Calculated properties

| Formula | Symmetry | Method | Result |
|---|---|---|---|
| PbFeIO6 | P312 | r2SCAN meta-GGA | shear modulus 41.7 GPa; Young's modulus 110 GPa; Poisson ratio 0.32; density 6.36 g/cm³; hydrostatic bulk modulus 92.4 GPa; universal anisotropy index 1.1 |
| SnGe2Se3 | P3m1 | r2SCAN+rVV10 | bulk modulus 38 GPa |
| Co2CrV3(PO4)6 | P1 | r2SCAN+U | bulk modulus 151 GPa |
| Cs2ZrAg2Po4 | C222 | r2SCAN meta-GGA | r2SCAN gap without the coupling 1.38 eV |